{"formula": "Sn2F3Cl", "sg": "P213", "case": "S substituting for Cl, 1 in 4", "xc": "r²SCAN", "lattice parameter a [Å]": 7.753, "mean dopant-site bond length (CN = 15) [Å]": 3.202, "relative change in mean atomic volume [%]": -2.839}
{"formula": "Ti5NbCN5", "sg": "P3m1", "case": "point defect N_C^0, 48-site supercell", "xc": "HSE06", "electronic DOS in a window of about ±0.4 eV centered on the Fermi energy [states/eV per atom]": 0.301}
{"formula": "Ta2Co2AlSb", "sg": "I-42d", "case": "point defect V_Co^0, 24-atom simulation cell, with respect to the elemental phases", "xc": "r2SCAN+rVV10", "remark": "doubtful: it includes the strain energy of another functional's geometry", "formation enthalpy [eV]": 3.42}
{"formula": "Mg8Ag8Zn15Ga", "sg": "I-4m2", "xc": "mBEEF", "electronic DOS in a window of about ±0.4 eV centered on the Fermi energy [states/eV per atom]": 0.264}
{"formula": "MoCoNi2", "case": "(001) film, about 8 Å thick ({0001} on the underlying hexagonal axes), with Ir for the outermost Co", "xc": "HSE06", "electronic DOS in a window of about ±0.2 eV centered on the Fermi energy [states/eV per atom]": 0.534}
{"formula": "TiPtGa(11-20)", "sg": "P63/mmc", "case": "8.7 Å thick", "xc": "r2SCAN+rVV10", "WF [eV]": 4.92}
{"formula": "bcc Fe", "sg": "Im-3m", "case": "(110) surface, 7.9 Å film", "xc": "PBEsol", "net spin moment [μ_B/atom]": 2.31}
{"formula": "Sc4ZrNi5(110)", "sg": "P4/mmm", "case": "6.6 Å thick", "xc": "PBEsol", "electronic DOS in a window of about ±0.2 eV centered on the Fermi energy [states/eV per atom]": 0.716}
{"formula": "BaSr2Mg2In2", "sg": "R-3m", "xc": "PET-MAD-S 1.6 (machine-learned potential)", "Voigt–Reuss–Hill shear modulus [GPa]": 16.20, "Hill-averaged Young's modulus [GPa]": 39.19, "stiffness matrix element C11 [GPa]": 54.09, "stiffness matrix element C12 [GPa]": 14.87, "stiffness matrix element C13 [GPa]": 13.02, "stiffness matrix element C33 [GPa]": 25.81}
{"formula": "V4AlSe8", "sg": "F-43m", "case": "(001) surface, 10.1 Å film", "xc": "r²SCAN", "remark": "doubtful: the reference from which the result counts may be unsound", "surface energy per unit area [J m⁻²]": 0.13}
{"formula": "YSc3Al4N8", "sg": "Cm", "case": "point defect P_N (site 5 of 8), 3.12% P doping", "xc": "GW (G0W0@r2SCAN)", "remark": "doubtful: the cells may differ in a second way, such as a distortion that only some of them made, so their differences needn't come from the stated change", "calculated largest gap near EF [eV]": 2.143, "calculated energy separation between the highest filled and lowest empty states [eV]": 2.143}
{"formula": "CdSb2", "sg": "P-3m1", "case": "point defect Pb_Sb, substituted fraction x = 1/18", "xc": "r²SCAN", "electronic DOS in a window of about ±0.4 eV centered on the Fermi energy [states/eV per atom]": 0.412}